Computed values

1. Br3F (Cmc21, no. 36), under 2 GPa: HSE06+D3 volume 25.5 Å³/atom